HfO2 (space group Pca21), Mg on Hf's site next to Sc on Hf's site, charge 0, spin 1/2, about C1 symmetry, nucleus: O with 3 Hf at 2.05 to 2.26 Å, 2.48 Å from the atom with the most spin
functional: hybrid DFT (HSE06)
remark: a lower, rearranged state exists; the electron may be partly the host's own; the sign means little, as η is near 1
C_Q(¹⁷O): 2.29 MHz
quadrupolar asymmetry parameter η_Q: 0.92